formula & symmetry & method & mean electron effective mass [electron masses] \\
\hline
ordered CaTiSn₀.₅Si₀.₅O₅ & C2, no. 5 & DFT-PBEsol & 0.98 \\